Crystal; Space group; Theory; Average interband ε₂ between 800 and 2500 nm
Sc₄Y₅; #193; DFT-r2SCAN; 30
IrLa₂Si; #38; DFT-r2SCAN; 36